Computed values

At the r2SCAN meta-GGA level, the (110) face of AuIr₂Zn₃ [#123] (4.4 Å thick film) shows a mean density of states in a window of roughly ±0.2 eV centred on EF of 0.983 states/eV per atom.